{"compound": "HfLaNO2", "space_group": "I2_12_12_1", "system": "neutral vacant La site (Va_{La}), 30-atom cell", "method": "r2SCAN", "mean outward shift of the defect site's first shell of neighbours [Å]": 0.428, "largest shift of a host atom [Å]": 0.487}
{"compound": "Pt2Se8SnV", "space_group": "P2/m", "method": "HSE12s", "largest spin moment on one atom [μB]": 1.946}